Calculated properties

monoclinic MoSb2S in C2/m by r2SCAN => ΔH_f -0.4 eV atom⁻¹
C20H24N8O6S6 in P-1 by r2SCAN+rVV10 => ΔH_f -0.2 eV atom⁻¹